DFT results

With Boltzmann equation in r²SCAN, we obtain for SrMg₃SiN₄ in I4₁/a, tetragonal a fractional contribution of intermode tunnelling to κph at T = 300 K from the phonon Boltzmann equation in r2SCAN of 23.68 %, a ratio of maximum to minimum directional lattice thermal conductivity at 300 K from the Boltzmann transport equation with the r2SCAN functional of 1.04, a r2SCAN phonon thermal conductivity κph in the direction of poorest heat conduction at 300 K of 3.50 W m-1 K-1, a ⟨Γ/ω⟩ (phonon BTE, r2SCAN, 300 K) of 1.44 % and a r2SCAN BTE lattice thermal conductivity at 300 K, averaged over x, y and z of 3.55 W m-1 K-1.
Calculations on Li₃Ti₄O₈ in R-3m, rhombohedral with r2SCAN yield a net spin moment of 0.00 Bohr magnetons per atom.
Calculations on the (20-21) surface of SnSi3O8 in P3221 with r2SCAN yield an ionisation energy of 7.52 eV.
With band alignment (HSE06, as a correction to r²SCAN), we obtain for a (110)-oriented surface of Ti₂Si₂O₇ in C2/m, monoclinic (against: water) a CBM energy above the H⁺/H₂ level at pH 7 (HSE06) of 1.39 eV, a band-edge overpotential for oxygen evolution χ(O₂) at pH 7 (HSE06) of 0.57 eV and a HSE06 minimum band-edge margin for overall water splitting at neutral pH of 0.57 eV.
Calculations on sarcopside-type nickel phosphate with Boltzmann equation in r²SCAN+U (remark: without scattering by spins) yield a ratio of κph along the most conductive direction to that along the least conductive (300 K, Boltzmann equation, r²SCAN+U) of 1.67, a lattice thermal conductivity κl along the lowest-conductivity direction, calculated with r²SCAN+U at 300 K of 6.15 W m-1 K-1 and a κl,avg (300 K, phonon BTE, r2SCAN+U) of 8.47 W m-1 K-1.
Calculations on CdBeS₂ in I-42d, tetragonal with HSE06 yield a theoretical E_gap of 3.57 eV.
With r²SCAN+rVV10, we obtain for the (103) surface of Sc3SbTe2 in Immm a WF of 3.50 eV.
Calculations on CdZnTeS in R3m with HSE06+D3 yield a mean atomic volume of 25.9 A^3/atom.